Compound  Theory  Mean absorption cross section per unit volume of a small sphere in water at wavelengths from 400 to 700 nm [μm² per μm³]
hessite (disilver telluride)  r2SCAN+rVV10  8.6